Computed values

| Formula | Case | Method | Remark | Result |
|---|---|---|---|---|
| the reaction CH3OH* → CH3O* + H* on Ru(0001) precovered with 5.9 O per nm² | 1.02 nm² cell | optB88-vdW//rev-vdW-DF2 | the same calculation in rev-vdW-DF2 missed its lab check on clean surfaces' barriers; any barrier to entering the layer is left out | TS energy vs. gas-phase reactant 0.00 eV |
| reaction Ir(EtCp)(chd)* → Ir(chd)* + (EtCp)* on Ir(111) precovered with 3.7 NH per nm² | 1.61 nm² cell, chd: 1,3-cyclohexadiene | RPBE//rev-vdW-DF2 | the layer has a lower arrangement that the search missed; the search may have missed a lower arrangement of the layer; any barrier to entering the layer is left out; DFT didn't follow the whole path; the saddle is mainly another motion than the bond's breaking | TS energy vs. gas-phase reactant 2.82 eV |
| reaction Mo(CH2CHCH2)Cp(CO)2* → Mo(CH2CHCH2)Cp(CO)* + CO* on Mo(321) precovered with 1.8 CH2CHCH2 per nm² | slab area 1.67 × 10⁻¹⁴ cm² per cell | r²SCAN+rVV10//rev-vdW-DF2 | the same calculation in rev-vdW-DF2 missed its lab check on clean surfaces' barriers; the layer rearranges into a higher form than its reference, and a lower one may exist; the search may have missed a lower arrangement of the layer | TS energy vs. gas-phase reactant -5.44 eV; ΔEa,app (covered − clean), with gas-phase reference states 0.41 eV |
| reaction Rh(C2H4)2(Cp)* → Rh(cyclo[CCHCHCHCH])(C2H4)2* + H* on Rh(211) precovered with 7.3 CO per nm² | slab area 1.78 × 10⁻¹⁴ cm² per cell | optB88-vdW//rev-vdW-DF2 | the same calculation in rev-vdW-DF2 missed its lab check on clean surfaces' barriers | TS energy vs. gas-phase reactant -0.90 eV |
| surface reaction SiH2I2_ad → SiHI2_ad + H_ad on Si-terminated Mo3Si(110) in the presence of 8.9 coadsorbed Cl per nm² | slab area 1.35 × 10⁻¹⁴ cm² per cell | optB88-vdW//rev-vdW-DF2 | the same calculation in rev-vdW-DF2 missed its lab check on clean surfaces' barriers; the barrier may be too high, as the path starts above the reactants' lowest state; the surface itself rearranges; the layer rearranges into a higher form than its reference, and a lower one may exist | TS energy vs. gas-phase reactant 2.18 eV |
| reaction Al(CH3)3* → Al(CH3)2* + CH3* on Al/Ni-terminated NiAl(110) precovered with 1.2 dmap per nm² | 1.64 nm² cell, dmap: 1-dimethylamino-2-propoxide | RPBE//rev-vdW-DF2 | counts from the reactant's rearranged layer; the top may be too high, as its layer is in a higher form than the reactant's; the search may have missed a lower arrangement of the layer | TS energy vs. gas-phase reactant 0.77 eV |
| surface reaction SiI3OCH3_ad → SiI2OCH3_ad + I_ad on Si-terminated NbSi2(10-12) in the presence of 11.7 coadsorbed O per nm² | slab area 1.53 × 10⁻¹⁴ cm² per cell | r²SCAN+rVV10//rev-vdW-DF2 | the same calculation in rev-vdW-DF2 missed its lab check on clean surfaces' barriers; the layer has a lower arrangement that the search missed; the surface itself rearranges; the layer rearranges into a higher form than its reference, and a lower one may exist; may include a further rebuilding of the surface; any barrier to entering the layer is left out | TS energy vs. gas-phase reactant -0.03 eV |
| reaction SiHCl3* → SiHCl2* + Cl* on Si-terminated C54-TiSi2(111) precovered with 3.9 (Cp) per nm² | slab area 1.82 × 10⁻¹⁴ cm² per cell | RPBE//rev-vdW-DF2 | the layer has a lower arrangement that the search missed | TS energy vs. gas-phase reactant 3.41 eV |
| reaction SiH3CH3* → CH3* + SiH3* on Si-terminated tetragonal MoSi2(112) precovered with 6.5 CH3 per nm² | slab area 1.24 × 10⁻¹⁴ cm² per cell | r²SCAN+rVV10//rev-vdW-DF2 | the same calculation in rev-vdW-DF2 missed its lab check on clean surfaces' barriers; the layer has a lower arrangement that the search missed; the barrier may be far too high, as the path may not begin at the reactant's lowest pose; the surface itself rearranges; counts from the reactant's rearranged layer; the top may be too high, as its layer is in a higher form than the reactant's; may include a further rebuilding of the surface | TS energy vs. gas-phase reactant 2.77 eV; ΔEa,app (covered − clean), with gas-phase reference states 1.83 eV |